First-principles data

## a-Si3N4 surface model with 4.3 NH2 sites and 4.3 NH sites per nm², etch step (*N)3Si(OH) + H2O(g) + H2O(g) → (*N)2Si(OH)2 + *NH + H2O(g) (H2O breaking the Si-N back bond, with a second H2O as the proton's relay), at the Si that starts bonded to O at 1.65, N at 1.74, N at 1.75 and N at 1.77 Å, whose 1.75 Å bond breaks, 1.16 nm² cell
RPBE//r2SCAN+rVV10 results
remark: not checked against measurements; its edge-sharing tetrahedra may be unusually reactive; one patch of a glass that a learned potential made; one site of one small amorphous model; the surface is metastable, as it has a lower form
energy of the separated products relative to the separated reactants: 0.02 eV
reaction energy from separated reactants to adsorbed products: -0.08 eV
desorption energy of the gas-phase product: 0.10 eV

## transition state of the gas-phase oxidative addition Pt(acac)2 + CH4 → PtH(acac)2(CH3), singlet path, step 1 of 2; acac: acetylacetonate
ωB97X-D3(BJ) results
C-H internuclear distance for the bond broken in going from reactants to products: 1.12 Å
MBO(C–H) for the bond broken during the reaction: 0.88
Pt–C distance (bond formed in the reaction): 2.57 Å
MBO of the Pt–C bond that forms in the reaction: 0.21
Pt–H distance (bond formed in the reaction): 2.04 Å
MBO of the Pt–H bond that forms in the reaction: 0.12

## ruthenium dioxide (RuO2) (space group No. 136), one C atom captured by the O monovacancy, C next to 3 Ru
RPBE on rescaled r2SCAN geometries results
remark: not checked against measurements; run without spin, though r2SCAN would give the crystal moments
binding energy of interstitial carbon to the vacancy excluding ZPE (positive for attraction): 2.70 eV
trapping energy of interstitial carbon at the vacancy (positive if trapping is favourable, including r2SCAN zero-point energy): 2.76 eV

## I adatom on Rh(111) already carrying 3.0 PF3 species/nm², 1.01 nm² cell
rev-vdW-DF2 results
adsorbate net charge from Bader charge analysis: 0.02 e
ΔWF on adsorption: -0.25 eV
largest harmonic frequency of the adsorbed species: 131 cm-1